{"formula": "Si2N2O", "sg": "Cmc2_1, #36", "case": "point defect Vac_O, total spin moment of 0 μB in the +2 charge state and 1 μB in the +1 charge state", "xc": "r²SCAN", "remark": "one charge is never the lowest (negative U); such values missed their lab check", "emission width at 0 K (electron capture at charge +2) [eV]": 0.68}
{"formula": "wurtzite GaN", "case": "nearest-neighbor Vac_N–H_i pair, total spin moment of 1 μB in the +1 charge state and 0 μB in the 0 charge state", "xc": "HISS", "remark": "one charge is never the lowest (negative U); such values missed their lab check", "emission width at 0 K (hole capture at charge 0) [eV]": 0.47}
{"formula": "4H-SiC", "sg": "P6_3mc, #186", "case": "point defect Ni_Si, hexagonal Si site, spin moment 3 μB in charge state -1 and 2 μB in charge state -2", "xc": "HISS", "remark": "such values missed their lab check", "emission width at 0 K (electron capture at charge -1) [eV]": 0.40, "emission width at 0 K (hole capture at charge -2) [eV]": 0.39}
{"formula": "alpha-Al2O3", "sg": "R-3c", "case": "Rh on Al's site, net spin 0 μB at charge 0 and 1 μB at charge -1", "xc": "r²SCAN", "remark": "such values missed their lab check", "emission width at 0 K (electron capture at charge 0) [eV]": 0.76, "emission width at 0 K (hole capture at charge -1) [eV]": 0.76}
{"formula": "monoclinic HfO2", "sg": "P2_1/c, #14", "case": "nearest-neighbor Sn_Hf–Vac_O pair, on O bonded to 3 Hf at 2.08 Å on average, magnetization 1 μB per cell at charge -1 and 0 μB per cell at charge -2", "xc": "r²SCAN", "remark": "the host also self-traps holes; such values missed their lab check", "emission width at 0 K (hole capture at charge -2) [eV]": 0.45}
{"formula": "m-ZrO2", "case": "point defect Ru_Zr, total spin moment of 1 μB in the -1 charge state and 0 μB in the -2 charge state", "xc": "HISS", "remark": "the host also self-traps holes; such values missed their lab check", "emission width at 0 K (hole capture at charge -2) [eV]": 0.56}
{"formula": "beta-Si3N4", "sg": "P63/m", "case": "interstitial Fe, net spin 2 μB at charge -2 and 1 μB at charge -3", "xc": "HSE06", "remark": "the same atoms are lower as another defect; may be a broken-symmetry spin state; such values missed their lab check", "emission width at 0 K (hole capture at charge -3) [eV]": 0.51}
{"formula": "HfZrO4", "sg": "Pc", "case": "W on Hf's site, net spin 0 μB at charge +2 and 1 μB at charge +1", "xc": "DD-r2SCAN", "remark": "the host also self-traps holes; such values missed their lab check", "emission width at 0 K (hole capture at charge +1) [eV]": 0.53}
{"formula": "zinc blende Si0.5Ge0.5", "case": "nearest-neighbor Vac_Si–F_i pair, chemically ordered alloy, total spin moment of 2 μ_B in the -1 charge state and 1 μ_B in the -2 charge state", "xc": "r²SCAN", "remark": "the same atoms are lower as another defect; the spin is unsure; one charge would lose its carrier to a band; such values missed their lab check", "emission width at 0 K (hole capture at charge -2) [eV]": 0.10}
{"formula": "InGaZnO4", "sg": "P2/m, #10", "case": "point defect Zn_Ga, no cation disorder, net spin moment per supercell 1 μB in charge state 0 and 0 μB in charge state -1", "xc": "DD-r2SCAN", "remark": "such values missed their lab check", "emission width at 0 K (electron capture at charge 0) [eV]": 0.52}
{"formula": "low quartz (SiO2)", "case": "point defect Os_Si, total spin moment of 2 μB in the -2 charge state and 3 μB in the -3 charge state", "xc": "r²SCAN", "remark": "a lower electronic state was found; an unsure charge correction; such values missed their lab check", "emission width at 0 K (hole capture at charge -3) [eV]": 0.58}
{"formula": "C", "sg": "Fd-3m, #227", "case": "point defect F_C, total spin moment of 2 μB in the -1 charge state and 1 μB in the -2 charge state", "xc": "DD-r2SCAN", "remark": "such values missed their lab check", "emission width at 0 K (hole capture at charge -2) [eV]": 0.18}
{"formula": "diamond cubic Si", "sg": "Fd-3m", "case": "Pd on Si's site next to interstitial H, net spin 0 μB at charge +1 and 1 μB at charge 0", "xc": "HSE06", "remark": "such values missed their lab check", "emission width at 0 K (hole capture at charge 0) [eV]": 0.11}
{"formula": "bixbyite In2O3", "sg": "Ia-3, #206", "case": "point defect Li_In, on In bonded to 6 O at 2.19 Å on average, magnetization 1 μB per cell at charge +1 and 0 μB per cell at charge 0", "xc": "DD-r2SCAN", "remark": "the same atoms are lower as another defect; such values missed their lab check", "emission width at 0 K (electron capture at charge +1) [eV]": 0.48}